gas-phase abstraction Ir(MeCp)(chd) + H → Ir(cyclo[C(CH2)CHCHCHCH])(chd) + H2, chd: 1,3-cyclohexadiene
functional: PBE0-D3(BJ)//ωB97X-D3(BJ)
remark: the same calculation in ωB97M-V missed its lab check on activation energies
enthalpic barrier at 298 K from infinitely separated reactants along the doublet reaction path: 15.6 kJ mol⁻¹

the gas-phase reaction Si(NCO)4 + NH3 → Si(NCO)3(NH2) + HNCO
functional: r2SCAN-D4//PBE0-D3(BJ)
remark: not checked against measurements; the barrier from the reactants' complex may be much higher
enthalpy of activation at 298 K (one step, relative to separated reactants): 95.1 kJ mol⁻¹

gas-phase reaction AlH2(acac) → AlH(CH3C(O)CHC(CH2)O) + H2, acac: acetylacetonate
functional: ωB97M(2)//PBE0-D3(BJ)
remark: the same calculation in ωB97M-V missed its lab check on main-group barriers
activation enthalpy of an individual reaction step at 298 K: 199.4 kJ mol⁻¹

gas-phase reaction Se(NHtBu)2 → Se(NH2)(NHtBu) + Me2C=CH2
functional: PBE0-D3(BJ)
remark: not checked against measurements
single-step barrier height in enthalpy at 298 K: 262.6 kJ mol⁻¹
one-step activation entropy at 298 K and 1 bar: 7 J/(mol K)

protonolysis reaction MoCl₅ + (CH₃)₂NNH₂ → Mo(CH₃N(CH₃)NH)Cl₄ + HCl in the gas phase
functional: PBE0-D3(BJ)//ωB97X-D3(BJ)
remark: the same calculation in ωB97M-V missed its lab check on activation energies
enthalpic barrier at 298 K from infinitely separated reactants along the doublet reaction path: -52.8 kJ mol⁻¹

gas-phase reaction SiH2(NEt2)2 → Si(NEt2)2 + H2
functional: PBE0-D3(BJ)
remark: the same calculation in ωB97M-V missed its lab check
single-step barrier height in enthalpy at 298 K: 284.4 kJ mol⁻¹
one-step activation entropy at 298 K and 1 bar: -4 J/(mol K)

gas-phase reaction CH2CCHC(CH2)OH → CH2CCCCH2 + H2O
functional: r2SCAN+rVV10//PBE0-D3(BJ)
remark: the same calculation in ωB97M-V missed its lab check on main-group barriers
activation enthalpy of an individual reaction step at 298 K: 304.1 kJ mol⁻¹

gas-phase abstraction Pt(MeCp)(CH3)3 + H → Pt(MeCp)(CH2)(CH3)2 + H2
functional: r2SCAN-D4//ωB97X-D3(BJ)
remark: the same calculation in ωB97M-V missed its lab check on activation energies
enthalpic barrier at 298 K from infinitely separated reactants along the doublet reaction path: -3.1 kJ mol⁻¹

gas-phase reaction ZnMe(NEtMe) → ZnMe(NHMe) + C2H4
functional: PBE0-D3(BJ)
remark: not checked against measurements
single-step barrier height in enthalpy at 298 K: 256.2 kJ mol⁻¹
one-step activation entropy at 298 K and 1 bar: 0 J/(mol K)

gas-phase reaction Sc(Me-amd)Cp2 → Sc(CH3NC(CH2)NCH3)Cp + CpH, Me-amd: N,N'-dimethylacetamidinate
functional: ωB97M(2)//PBE0-D3(BJ)
remark: the same calculation in ωB97M-V missed its lab check on main-group barriers; the saddle lies below the separated products
activation enthalpy of an individual reaction step at 298 K: 237.7 kJ mol⁻¹

gas-phase reaction Al(CH3)3 + cyclo[NHSiH2NHSiH2] → Al(NHSiH2NHSiH2CH3)(CH3)2, second reactant: a molecular model of a silazane ring of two Si; surface modeled: silicon nitride
functional: r2SCAN-D4//ωB97X-D3(BJ)
remark: not checked against measurements; a structure keeps a stray imaginary mode
298 K activation enthalpy for the singlet channel measured from the separated-reactant asymptote: -40.4 kJ mol⁻¹

gas-phase reaction Ir(iPr-amd)(CO)2 + NH3 → Ir(NH2)(CO)2 + HiPr-amd, iPr-amd: N,N'-diisopropylacetamidinato
functional: CCSD(T)//PBE0-D3(BJ)
remark: not checked against measurements; the saddle lies below the separated products; the barrier from the reactants' complex may be much higher
enthalpy of activation at 298 K (one step, relative to separated reactants): 10.2 kJ mol⁻¹

gas-phase reaction AlH2(NHtBu) → AlH + tBuNH2
functional: r2SCAN-D4//PBE0-D3(BJ)
remark: not checked against measurements
single-step barrier height in enthalpy at 298 K: 263.5 kJ mol⁻¹

gas-phase reaction SnEt4 + NH3 → SnEt3(NH2) + C2H6
functional: r2SCAN-D4//PBE0-D3(BJ)
remark: not checked against measurements; the barrier from the reactants' complex may be much higher
enthalpy of activation at 298 K (one step, relative to separated reactants): 150.0 kJ mol⁻¹

gas-phase abstraction Cu(acac)2 + OH → Cu(CH3C(O)CHC(CH2)O)(acac) + H2O, acac: acetylacetonate
functional: PBE0-D3(BJ)//ωB97X-D3(BJ)
remark: the same calculation in ωB97M-V missed its lab check on activation energies
ΔH‡(298 K) relative to separated reactants on the triplet surface: -21.8 kJ mol⁻¹

the gas-phase abstraction SiHCl3 + H → SiHCl2 + HCl
functional: PBE0-D3(BJ)//ωB97X-D3(BJ)
remark: the same calculation in ωB97M-V missed its lab check on activation energies
enthalpic barrier at 298 K from infinitely separated reactants along the doublet reaction path: 60.2 kJ mol⁻¹